Computed values

La1 P1 S1 Y1(11-20) surface (R3m, rhombohedral), 10.1 Å thin film
functional: LDA
remark: doubtful: it includes the strain energy of another functional's geometry
surface energy per unit area: 1.39 J m-2

Mg1 Pd4 Pt1(010) surface (Cmmm, orthorhombic), 11.6 Å thin film
functional: HISS
D(E) averaged from about 0.2 eV below to about 0.2 eV above EF: 0.642 states/eV per atom

Ag2In2GeO6 (C2/m), N substituting for O (4-fold site), 1 in 18
functional: HSE06
computed widest DOS gap near the Fermi level EF: 1.808 eV
computed energy separation between the highest filled and lowest empty states: 0.000 eV

Nb5Pd4As4, (110) film, about 7 Å thick, with Au for the outermost Pd
functional: PBEsol
average nearest-neighbor distance: 2.557 angstrom
vertical distance between the top and bottom atoms: 7.617 angstrom
minimum distance d_min from a substitution site to any atom in the rest of the slab: 2.667 angstrom

Au1 Bi1 Pd1 Sn1(11-20) surface (P3m1, trigonal), 8.6 Å thin film
functional: SCAN+rVV10
remark: doubtful: it includes the strain energy of another functional's geometry
surface energy per unit area: 0.90 J m-2

O8 Sr6 Zr1 (Fm-3m, cubic), point defect S_O (6-fold site), with 12.5% sulfur
functional: evGW@r2SCAN
computed widest DOS gap near the Fermi level EF: 5.550 eV
computed energy separation between the highest filled and lowest empty states: 5.550 eV

Rh3CoGa4 (P4/mmm), (110) surface, 10.5 Å film
functional: PBEsol
magnetic moment per atom: 0.00 μ_B/atom

Te6 Ti1 W1 Zr1 (P312, trigonal)
functional: vdW-DF3-opt2
cell volume per atom: 26.9 Å^3/atom